amorphous InGaZnO4 (cooled at 270 K/ps), O atom (neighbours Ga at 1.84 Å (which has 4 O), In at 2.10 Å (5 O), In at 2.13 Å (6 O)), defect-free, quenched sample 8, 1 eV broadening, energy scale calibrated to ZnO's measured peak; r²SCAN with a full core hole (remark: not checked against measurements; a learned potential made the glass); O K-edge σ_abs at peak 1 of 3: 1.00 Mb; oxygen K-edge photoabsorption cross section at peak 2 of 3: 0.62 Mb; O K-edge XANES intensity at the top of peak 3 of 3 (as a cross section): 0.69 Mb